Simulation summary

According to LDA, LuCuSi (P6_3mc) (+1% biaxial strain parallel to (0001)) has a theoretical bandgap energy of 0.00 eV.

In the lab, unstrained MgTi2O5 (Cmcm) shows a band gap of 3.6 eV (298 K). At the HSE06 level, MgTi2O5 (Cmcm) (at the lattice parameters of MgCr2O5) shows a theoretical bandgap energy of 4.42 eV.

In the lab, unstrained Bi2S3 (orthorhombic, Pnma) shows a band gap of 1.3 eV. At the r²SCAN+D3(BJ) level, orthorhombic Bi2S3 (sheared by +3.6% between the [010] and [100] axes) shows a theoretical bandgap energy of 1.65 eV.

According to HSE06, KCaYF6 (P-6) has an E_form of -3.92 eV per atom.

At the PBEsol level, B19 TiAu (Pmma) (+0.5% biaxial strain in the (001) plane) (remark: without LO-TO splitting) shows a highest optical phonon frequency at Γ of 228 cm^-1.

According to optB88-vdW, Cs2SrSn2Se4 (C2/m) has an effective mass of electrons of 0.33 m_e.

At the r2SCAN level, MgCd2HgS4 (I-42m) (-1% biaxial strain parallel to (001)) shows a lattice parameter along the a axis of 5.768 Å, a c of 11.86 Å, a crystallographic density Dx of 4.864 g cm⁻³, an average distance from each atom to its closest neighbor of 2.483 Å, a d_min(Hg–first shell) of 2.568 Å and a distance from Hg to its farthest first-shell neighbor of 2.568 Å.

At the r2SCAN level, HfNb3PtIn (P1) shows a volume of 18.4 A^3/atom.